A Hf-for-Al substitution next to a Hf-for-Al substitution in 2H-aluminum nitride (charge +1, spin 1/2, about Cs symmetry, nucleus: N with 2 Al at 1.85 to 1.87 Å and 2 Hf at 2.05 Å, 2.05 Å from the atom with the most spin) was studied in DD-PBE0 on HSE06 geometries, where its ¹⁴N Fermi contact hyperfine constant equals 0.84 MHz, its ¹⁴N anisotropic hyperfine constant b (A∥ = a + 2b) equals 2.55 MHz, its quadrupolar coupling constant C_Q for nitrogen-14 equals 0.92 MHz and its N↑ − N↓ in the atom's Voronoi cell equals 0.069 electrons.

Within PBEsol on HSE06 geometries, a N-on-Ga antisite in wurtzite gallium nitride (P63mc, no. 186) (charge -2, spin 1, about C1 symmetry, nucleus: N with 1 N at 1.27 Å and 1 Ga at 1.91 Å, part of the defect and with the most spin) (remark: the state is in doubt; the ground state is unsure) is found to have a ¹⁴N Fermi contact hyperfine constant of 29.4 MHz, a ¹⁴N anisotropic hyperfine constant b (A∥ = a + 2b) of -13.0 MHz, a quadrupolar coupling constant C_Q for nitrogen-14 of -0.48 MHz and a N↑ − N↓ in the atom's Voronoi cell of 0.945 electrons.

A N-on-B antisite next to an Al-for-B substitution in h-boron nitride (at the measured lattice, charge -1, spin 1/2, about C1 symmetry, nucleus: N with 3 B at 1.44 to 1.50 Å, 1.5 Å from the atom with the most spin) was studied in DD-PBE0 on HSE06 geometries (remark: this charge is never the stable one; a lower, rearranged state exists), where its ¹⁴N Fermi contact hyperfine constant equals 25.5 MHz, its ¹⁴N anisotropic hyperfine constant b (A∥ = a + 2b) equals 4.07 MHz, its quadrupolar coupling constant C_Q for nitrogen-14 equals 0.76 MHz and its N↑ − N↓ in the atom's Voronoi cell equals 0.083 electrons.